First-principles data

With PET-MAD-S 1.6 (machine-learned potential), we obtain for Sc7Ge2Te2 [Imm2, no. 44] a G_Hill of 40.05 GPa, a VRH-averaged elastic modulus E of 101.4 GPa, a Poisson's ratio (Voigt–Reuss–Hill average) of 0.266, a vL (polycrystal) of 5.103 km/s, an isotropic aggregate VS of 2.880 km/s and an elastic Debye temperature θD of 338.6 K.
Calculations on COSe [R3m, no. 160] with LC-ωPBE yield a computed smallest valence-to-conduction band gap at the same k-point of 10.79 eV.
With TM, we obtain for Cr3Ga2 [P4/mbm, no. 127] (remark: not the ground state; doubtful: it includes the strain energy of another functional's geometry) a ΔEf of 0.27 eV/atom.
With r²SCAN, we obtain for Sc2CuC2 [C2/m, no. 12] a ΔEf of -0.28 eV/atom.
With PBEsol, we obtain for Zn4Cu3 [I4/mmm, no. 139] (ε_[110] = +3%, uniaxial) (remark: doubtful) a strain energy Es of 5.270 meV/atom.
With DD-RSH-CAM, we obtain for C4H6O2 [P2_1/c, no. 14] a computed VBM–CBM gap of 7.12 eV.
Calculations on C16H28CuN2O2 [C2/c] (-2.25% biaxial strain in the (100) plane) with r2SCAN+D3(BJ) yield a net magnetization of 0.02 Bohr magnetons per atom.
Calculations on BiScOS2 [P4/nmm, no. 129] with r²SCAN yield a ΔEf of -1.58 eV/atom.
Calculations on FeCo2Zn [Fm-3m, no. 225] with HSE06 yield a bulk modulus K of 122 GPa.
In the lab, TiO2 (I41/amd) shows a formation enthalpy of -939.7 kJ/mol, or -3.246 eV/atom (anatase, 298 K). Calculations on anatase (titanium(IV) oxide) with MS1 yield a ΔEf of -3.24 eV/atom.
Calculations on Hf4AuHgC2 [P-6m2, no. 187] with MACE-MPA-0 (machine-learned potential) yield a G_Hill of 66.13 GPa, a VRH-averaged elastic modulus E of 171.7 GPa, an elastic stiffness constant C11 of 236.0 GPa, an elastic stiffness constant C12 of 94.11 GPa, an elastic stiffness constant C13 of 94.90 GPa and an elastic stiffness constant C33 of 238.6 GPa.
Calculations on TiFeNi2 [I4/mmm, no. 139] with RPA@PBEsol (remark: doubtful: it includes the strain energy of another functional's geometry) yield a ΔEf of -0.28 eV/atom.
Calculations on BiSnPS6 [R3, no. 146] ((0001) in-plane biaxial strain of +3%) with r2SCAN+D3(BJ) yield a strain energy Es of 14.59 meV/atom and an average in-plane stress (σxx + σyy)/2 (tensile > 0) of 3.523 GPa.
Calculations on C6H9N3S2 [P2_1, no. 4] ((001) in-plane biaxial strain of +1.2%) with r2SCAN+D3(BJ)-ATM yield a computed smallest valence-to-conduction band gap at the same k-point of 2.238 eV.
Calculations on Mn2FeIr2CoGa2 [P-4m2] with r²SCAN (remark: doubtful) yield a frequency of the lowest Γ-point optical mode (negative values denote imaginary frequencies) of -336.3 1/cm.
Calculations on WVSTe3 [P3m1] with rev-vdW-DF2 yield a net magnetization of 0.13 Bohr magnetons per atom.
Calculations on CuInSn2O6 [R3, no. 146] with r²SCAN yield a mass per unit volume of 6.840 g cm⁻³, a mean nearest-neighbor separation of 2.047 Å, a lattice parameter a of 5.405 Å, a length of lattice vector c of 14.73 Å and an average distance from the Sn site to its 6 nearest neighbors of 2.089 Å.
Calculations on tungsten triselenide [P4/mbm, no. 127] with HSE06 yield a computed VBM–CBM gap of 0.84 eV.
With PBEsol, we obtain for Ba3GeAlSn2 [Imm2, no. 44] (ε_[100] = -4.5%, uniaxial) a DOS within ~0.2 eV of EF of 0.533 states/eV per atom, a strain energy Es of 14.11 meV/atom and a uniaxial stress (tension positive) of -3.030 GPa.
Calculations on ZrPt3S8 [P-3m1, no. 164] with v2-sregTM (remark: doubtful: the gap is so narrow that the bands may be inverted) yield an electron effective mass of 0.64 m0.
With rev-vdW-DF2, we obtain for Mg2Al2S3Te2 [P-3m1, no. 164] a ΔEf of -1.08 eV/atom.
With HSE06, we obtain for Li4IrAuIn2 [P-6m2, no. 187] a ΔEf of -0.30 eV/atom.
With PET-MAD-S 1.6 (machine-learned potential), we obtain for Ir2Rh3Ag [P3m1, no. 156] (ε_[0001] = +0.75%, uniaxial) a V/N of 14.6 Å³/atom.
Calculations on La2PAs [P4/mmm] with PET-OMat-S (machine-learned potential) yield an energy relative to the ordered R-3m structure of 5.658 meV/atom.
With PBEsol+U+SOC, we obtain for La3Mg4Lu [P4/mmm, no. 123] a DOS within ~0.2 eV of EF of 1.000 states/eV per atom.
Calculations on Cu5Ge [C2/m, no. 12] ((100) in-plane biaxial strain of -3.6%) with r²SCAN yield a V/N of 11.7 Å³/atom.
Calculations on Te2PtS6 [C2/m] (+0.75% uniaxial strain along [010]) with HSE06+D3 yield a computed VBM–CBM gap of 1.35 eV.
With GAM, we obtain for Pd2CoNi4 [Imm2, no. 44] a net magnetization of 0.77 Bohr magnetons per atom.
With LDA, we obtain for Al2Cu [I4_1/amd, no. 141] a DOS within ~0.2 eV of EF of 0.331 states/eV per atom.
With r2SCAN+rVV10, we obtain for trigonal iron thiogallate (ferromagnetic) a net magnetization of 0.57 Bohr magnetons per atom.
Calculations on Hf2ZrN2 [R3m, no. 160] (at p = 5 GPa) with HSE06 yield a DOS within ~0.2 eV of EF of 0.215 states/eV per atom.
Calculations on Y5Ti3N8 [R-3m, no. 166] (C2/m ordering, 50% unlike pairs) with r²SCAN yield a ΔEf of -1.82 eV/atom.